According to PBEsol, rhombohedral PdCu(112̄0) [R3̄m] (9.4 Å thick film) has a surface energy σ of 1.92 J/m².
According to PBEsol, a neutral tin vacancy (VSn) (next to 2 S and 4 Se) in monoclinic ordered Sn₀.₄Ge₀.₆S₀.₄Se₀.₆ [Cm] (50-atom supercell) has an average outward displacement of the defect's nearest neighbors of 0.016 angstrom and a maximum displacement of a host atom from its unrelaxed position of 0.222 angstrom.
At the r²SCAN level, rhombohedral Sr₂YSbO₆(112̄0) [R3̄] (5.9 Å thick film) shows a calculated energy band gap of 2.96 eV.
According to HSE06, hexagonal NaLiCO₃ [P6̄2m] has a calculated largest spacing between adjacent energy levels near the Fermi level of 6.212 eV and a calculated ε(lowest unoccupied) − ε(highest occupied) of 6.212 eV.
At the PBEsol+DMFT level, orthorhombic VRu₂Zn [Immm] shows a largest long-lived d-shell local moment in the paramagnetic state of 0.138 μB, a largest instantaneous d-shell magnetic moment of 1.746 μB and a quasi-particle mass in units of the bare band mass of 1.199.
At the r²SCAN level, Se substituting for Te in Ag3SiTe4 [I-42m] (1 in 16) shows a cell length a of 6.225 angstrom, a cell parameter along the c axis of 12.45 angstrom, a doped-site bond distance d_avg, averaged over the 4 nearest neighbours of 2.568 angstrom and a lattice volume change on a per-atom basis of -1.196 %.
At the HSE06 level, monoclinic Ag₅F₆(010) [C2/m] (9.7 Å thick film) shows a mean density of states in a window of roughly ±0.2 eV centred on E_F of 0.335 states/eV per atom.
According to PBEsol+DMFT, a neutral iron vacancy (VFe) (11-fold site) in hexagonal Fe₃GeTe₂ [P6₃/mmc] (36-atom supercell) has a largest long-lived d-shell local moment in the paramagnetic state of 1.987 μB and a largest instantaneous d-shell magnetic moment of 2.439 μB.